Computed values

(100) tetragonal GaPtCoTi surface in I4̄m2, tetragonal, 9.6 Å thick
functional: PET-OMat-S (machine-learned potential)
surface energy: 1.94 J/m2

trigonal Al₂Pt₂LaMg in P3̄m1, trigonal
functional: rMS-RPBEl
DOS within ~0.4 eV of E_F: 0.554 states/eV per atom